Ir₂B₃ (101̄0) surface (No. 194), d_slab = 8.0 Å by r2SCAN+D3(BJ)-ATM -> workfunction 5.22 eV
TiCoAl (101̄0) surface (No. 194), d_slab = 7.2 Å by vdW-DF2 -> workfunction 3.14 eV
AuCuSn₃ (110) surface (No. 2), d_slab = 7.6 Å by DFT (PBEsol) -> workfunction 4.17 eV
NaPoSe₂ (101) surface (No. 141), d_slab = 10.7 Å by EV93 -> workfunction 3.48 eV